Calculated properties

Compound	Symmetry	Functional	Result
Ca5(BO3)3F	Cm	r²SCANh	electronic permittivity 2.71; lowest optical vibration at Γ 37 cm⁻¹; highest vibration at Γ, with the longitudinal shift 1393 cm⁻¹
CaAl2Si6O16	No. 1	r²SCAN	electronic permittivity 2.31; lowest optical vibration at Γ 45 cm⁻¹; highest vibration at Γ, with the longitudinal shift 1260 cm⁻¹
Ba2Sn3O8 (barium tin oxide)	No. 12	r²SCAN0	electronic permittivity 3.24; lowest optical vibration at Γ 97 cm⁻¹; highest vibration at Γ, with the longitudinal shift 666 cm⁻¹
SrFeSbO5	Pbam	HSE06, on the structure from r²SCAN	electronic permittivity 3.84